Computed values

F at the Σ17 (530)[001] symmetric tilt grain boundary in bcc W (substituting for W, 1.14 solute atoms per nm²) was studied in PBEsol + Landauer transport (remark: the same calculation in r2SCAN missed its lab check on pure metals' clean boundaries; may not be converged), where its added area-specific resistance vs. the undoped boundary equals -0.1 fΩ m², its area-specific resistance equals 1.29 fΩ m², its mean reflection coefficient for electrons equals 54.4 % and its Landauer conductance per unit area equals 0.4205 ×10¹⁵ S/m². Within r²SCAN+rVV10 with HSE06 band edges, Taᵢ in Al4 As1 Sb3 in P4̄3m (an ordered alloy) (remark: a lower state may be missing; spin-orbit coupling matters here, and is left out; less sure for a partly filled d or f shell) is found to have a charge-state transition level (2+/1+) referenced to the VBM of 0.83 eV, a charge-state transition level (2+/1+) under the CBM of 0.60 eV, a charge-state transition level (1+/0) referenced to the VBM of 1.20 eV and a donor ionization energy (1+/0) of 0.22 eV. Within r²SCAN+rVV10, a loss peak (mostly the symmetric N-H stretch of weakly hydrogen-bonded NH2 bonded to Hf and Si) in the infrared difference spectrum (after less before, reacting groups only, field normal to the surface, 20 cm-1 line width) of the step N-HfCl(NH2)2* + NH3 → N-Hf(NH2)3* + HCl (earlier: HfCl4 binds at N-H and loses Cl as HCl, then NH3 replaces the grafted group's Cl with NH2, releasing HCl (twice)) on β-Si₃N₄(0001) with NH₂ and NH coverages of 6.0 and 6.0 nm⁻² (1.5 nm² cell) (remark: such values missed their lab check in r2SCAN+rVV10; the product may have lower forms) is found to have a harmonic wavenumber of 3388 1/cm. The reaction Mg(PF3)* + PF3(g) → Mg(PF3)2* at a top Mg atom (originally bonded to 5 Cl) on MgCl2(10-14) (1.56 nm² cell) was studied in HSE06-D3(BJ)//r²SCAN+rVV10 (remark: not checked against measurements; a state may be metastable), where its reaction energy for uptake of the ligand equals 0.57 eV. Within LAK on r²SCAN geometries, an O atom (bonded to 2 In and 1 Ga; to 2 In and 2 Ga without the defect; 3.47 Å from the defect) at an O vacancy (charge +2; the missing O was bonded to 1 In, 2 Ga and 1 Zn; nearest metals In at 2.3 Å, Zn at 2.4 Å, Ga at 2.6 Å, Ga at 2.7 Å and Ga at 3.1 Å) in amorphous multicomponent oxide with In, Ga and Zn cations in a mole ratio of 3:2:1 (remark: such values missed their lab check; a learned potential made the glass) is found to have a NQCC C_Q for ¹⁷O of 3.94 MHz. Within DFT-r2SCAN, an O atom (bonded to 2 Ga and 1 Zn; 2.97 Å from the defect) at an O vacancy (charge 0; the missing O was bonded to 1 Ga and 3 Zn; nearest metals Ga at 1.6 Å, Zn at 1.6 Å, Zn at 2.1 Å, Zn at 2.4 Å and Ga at 3.4 Å) in amorphous multicomponent oxide with In, Ga and Zn cations in a mole ratio of 1:3:6 (remark: such values missed their lab check; a learned potential made the glass) is found to have a NQCC C_Q for ¹⁷O of 4.97 MHz and a quadrupole asymmetry parameter η of 0.45. Sodium diffusion by exchange with a vacancy in Al2 Pt1 in Fm3̄m (on Al's site, paired with a vacancy of Al) was studied in DFT-r2SCAN, where its net atomic charge of Na from Bader analysis, lowest-energy state equals 0.78 e, its magnetic moment of Na in the lowest-energy state equals 0 μB, its relaxation volume in the lowest-energy state equals 2.4 Å³, its minimum Na-Pt distance in the ground state equals 2.62 Å and its minimum Na-Al distance in the ground state equals 3.04 Å. Within DFT (LDA), wurtzite AlN co-doped with Zn (16.7% of cation sites) and Ti (16.7% of cation sites) ((0001) film at -1% biaxial strain, one quasi-random Al32Zn8Ti8N48 cell, uniform polarization reversal through the layered hexagonal structure) (remark: the same calculation in r2SCAN+rVV10 missed its lab check; real films switch at far lower fields) is found to have an E_c,int from the path's maximum slope, forward direction of 31.2 MV/cm and a backward-switching intrinsic E_c, from the steepest gradient of the energy–polarization path of 30.3 MV/cm.